Simulation summary

1. orthorhombic Al1 N4 Sc2 Y1 [No. 47]: PBE0 volume 11.4 Å³ per atom
2. CaHfIr2Al [I-4m2]: DFT (PBEsol) volume 19.6 Å³ per atom